Simulation summary

Calculations on interstitial oxygen in amorphous indium gallium oxide (In:Ga = 3:1) (site that at defect charge 0 hosts a peroxo group, with three O–In bonds of 2.13, 2.32 and 2.38 Å from one O and two of 2.14 and 2.15 Å from the other) with hybrid DFT (HSE06) (remark: a learned potential made the glass; not checked against measurements, and a related check on crystals missed; a single hole may be bound too weakly; one site in one model; includes a lasting rearrangement of the glass) yield an effective Hubbard correlation energy U of the defect of -0.44 eV.

Calculations on a Ge dangling bond (backed by three Si) near the interface of SiO2 on relaxed Si0.75Ge0.25(001) (0.6 Å into the Si0.75Ge0.25 from interface 2) with HISS (remark: one site in one model; the same calculation in HSE06 failed its lab check on Si and SiC) yield a spacing of the (q/q−1) and (q+1/q) charge transition levels, U_eff = ε(q/q−1) − ε(q+1/q), at q = 0 of 1.16 eV.

With TASK, we obtain for an O vacancy near the interface of monoclinic HfO2(001) on amorphous SiO2 (d = 5.9 Å from interface 2 into the monoclinic HfO2 layer, site with 3 Hf nearest neighbours) (remark: one site in one model; the same calculation in HSE06 missed its lab check) a spacing of the (q/q−1) and (q+1/q) charge transition levels, U_eff = ε(q/q−1) − ε(q+1/q), at q = +1 of 0.43 eV, a spacing of the (q/q−1) and (q+1/q) charge transition levels, U_eff = ε(q/q−1) − ε(q+1/q), at q = 0 of 1.21 eV and a spacing of the (q/q−1) and (q+1/q) charge transition levels, U_eff = ε(q/q−1) − ε(q+1/q), at q = -1 of 0.19 eV.

Calculations on an interstitial O2 molecule in amorphous InGaZnO4 (at a site beside a void where it rests at charge 0 as a triplet O2 molecule, with O bonded to In at 2.62 Å, and O bonded to no metal) with HSE06 (relaxed in HSE06) (remark: a learned potential made the glass; not checked against measurements, and a related check on crystals missed; one site in one model; includes a lasting rearrangement of the glass) yield an effective Hubbard correlation energy U of the defect of -0.11 eV.

Calculations on amorphous gallium zinc oxide (2:1 Ga:Zn) with one O replaced by N (O site originally coordinated by three Ga atoms at 1.86, 1.92 and 2.02 Å) with hybrid DFT (HSE06) (remark: a learned potential made the glass; not checked against measurements, and a related check on crystals missed; a single hole may be bound too weakly; one site in one model; includes a lasting rearrangement of the glass) yield an effective Hubbard correlation energy U of the defect of 0.12 eV.

With HISS, we obtain for oxygen vacancy near the a-Al2O3/a-SiO2 interface (2-coordinated site (all Si) in amorphous SiO2, 3.0 Å away from interface 2) (remark: one site in one model; not converged with the cell's size; the same calculation in HSE06 missed its lab check) a spacing of the (q/q−1) and (q+1/q) charge transition levels, U_eff = ε(q/q−1) − ε(q+1/q), at q = +1 of 0.04 eV.

With HISS, we obtain for an interstitially incorporated O2 molecule in amorphous indium-zinc oxide (In:Zn molar ratio of 2:1) (site: beside a void, form at q = 0: triplet O2, metal bonds: none on either O) (remark: a learned potential made the glass; not checked against measurements, and a related check on crystals missed; one site in one model) an effective Hubbard correlation energy U of the defect of 1.04 eV.

With TASK, we obtain for oxygen vacancy near the a-ZrO2/a-Al2O3 interface (mixed Al/Zr coordination (1 Al, 3 Zr), 0.6 Å inside a-ZrO2 from interface 2) (remark: one site in one model; a nearby site is lower; a lower state of another sort isn't counted; a lower structure may be missing; the same calculation in HSE06 missed its lab check) a spacing of the (q/q−1) and (q+1/q) charge transition levels, U_eff = ε(q/q−1) − ε(q+1/q), at q = +1 of 0.16 eV.

With HSE06 (relaxed in HSE06), we obtain for an interstitial O2 molecule in amorphous In-Ga oxide (In:Ga = 2:1) (at a site beside a void where it rests at charge 0 as a triplet O2 molecule, with O bonded to In at 2.60 Å, and O bonded to In at 2.54 Å) (remark: a learned potential made the glass; not checked against measurements, and a related check on crystals missed; one site in one model; includes a lasting rearrangement of the glass) an effective Hubbard correlation energy U of the defect of -0.13 eV.

Calculations on an O vacancy near the interface of SiO2 on 4H-SiC(11-20) (2.2 Å into the amorphous SiO2 from interface 2, at a site bonded to 2 Si) with hybrid DFT (HSE06) (remark: one site in one model; not converged with the cell's size; this method missed its lab check) yield a spacing of the (q/q−1) and (q+1/q) charge transition levels, U_eff = ε(q/q−1) − ε(q+1/q), at q = +1 of -2.13 eV.

With DFT (r2SCAN), we obtain for interstitial H near the interface of Al2O3 on GaN(0001) (4.6 Å into the amorphous Al2O3 from interface 2, the N face, (000-1), of GaN against Al2O3, bonded to 1 O at charge +1, bonded to 1 Al at charge -1) (remark: one site in one model; its depth differs with its charge; the same calculation in HSE06 missed its lab check) a spacing of the (q/q−1) and (q+1/q) charge transition levels, U_eff = ε(q/q−1) − ε(q+1/q), at q = 0 of -3.18 eV.

With HISS, we obtain for amorphous gallium zinc oxide (5:1 Ga:Zn) with one O replaced by N (O site originally coordinated by three Ga atoms at 1.87, 1.93 and 1.95 Å) (remark: a learned potential made the glass; not checked against measurements, and a related check on crystals missed; a single hole may be bound too weakly; one site in one model) an effective Hubbard correlation energy U of the defect of 0.36 eV.

With hybrid DFT (HSE06), we obtain for N on O's site in amorphous In-Ga-Zn oxide (In:Ga:Zn = 2:1:2) (at an O site originally bonded to Ga at 1.90 Å, Zn at 2.05 Å, Zn at 2.05 Å, Zn at 2.05 Å) (remark: a learned potential made the glass; not checked against measurements, and a related check on crystals missed; a single hole may be bound too weakly; one site in one model) an effective Hubbard correlation energy U of the defect of -1.04 eV.

Calculations on an interstitial H atom near the interface of a SiO2 layer on Si(111) (9.0 Å into the Si from interface 2, bonded to 2 Si at charge +1, bonded to 1 Si at charge -1) with DFT (r2SCAN) (remark: one site in one model; the same calculation in HSE06 missed its lab check) yield a spacing of the (q/q−1) and (q+1/q) charge transition levels, U_eff = ε(q/q−1) − ε(q+1/q), at q = 0 of -0.13 eV.

With DD-PBE0, we obtain for interstitial oxygen in amorphous indium gallium oxide (In:Ga = 1:1) (at a site where it rests at charge 0 as a peroxide ion, with O bonded to In at 2.19 Å, In at 2.24 Å, Ga at 2.33 Å, and O bonded to Ga at 1.87 Å, In at 2.36 Å) (remark: a learned potential made the glass; not checked against measurements, and a related check on crystals missed; a single hole may be bound too weakly; one site in one model) an effective Hubbard correlation energy U of the defect of -0.15 eV.

With hybrid DFT (HSE06), we obtain for a Ga dangling bond (backed by two As and one O) near the interface of Al2O3 on Ga-terminated GaAs(001) (0.5 Å into the GaAs from interface 2, the lower cation-terminated (001) face of GaAs against Al2O3) (remark: one site in one model; this method failed its lab check on Si and SiC) a spacing of the (q/q−1) and (q+1/q) charge transition levels, U_eff = ε(q/q−1) − ε(q+1/q), at q = 0 of 0.19 eV.